AM05 run on Ni₂B (space group I4/mcm), Ni-site Sb (Sb_{Ni}), 1 out of 16 finished: density of states within about 0.4 eV of the Fermi level = 0.509 states/eV per atom
TM run on BaScP₂O₈ (space group P3̄m1) finished: density of states within about 0.4 eV of the Fermi level = 0.674 states/eV per atom
DFT (PBEsol) run on Hf3Zr13W2P18 (space group C2), far pair finished: density of states within about 0.4 eV of the Fermi level = 0.545 states/eV per atom
HSE06 hybrid DFT run on LiAg3Ru2O6 (space group C2/m), Nb substituting for Ru, 1 in 6 finished: density of states within about 0.4 eV of the Fermi level = 0.004 states/eV per atom, net spin moment of the cell = 9 μB, largest spin moment on one atom = 1.345 μB
HSE06 hybrid DFT run on Ge3Si8C (space group Cm), neutral Ge vacancy (next to 2 Ge and 2 Si), 36-atom cell finished: density of states within about 0.4 eV of the Fermi level = 0.057 states/eV per atom
r2SCAN+SOC run on HfNb₇C₆Si₂ (space group P3m1), Nb-site W (W_{Nb}) (site 5 of 7), with 14.3% tungsten finished: density of states within about 0.4 eV of the Fermi level = 0.360 states/eV per atom
HISS run on CrFe2GaC (space group P4/mmm), neutral C vacancy, 30-atom cell finished: density of states within about 0.4 eV of the Fermi level = 0.232 states/eV per atom, spin polarisation near the Fermi level = 3.43 %, net spin moment of the cell = 50.15 μB, largest spin moment on one atom = 2.923 μB
HSE12s run on Y₃PtIn₅ (space group P31m), In-site Zn (Zn_{In}) (9-fold site), 1 out of 15 finished: density of states within about 0.4 eV of the Fermi level = 0.266 states/eV per atom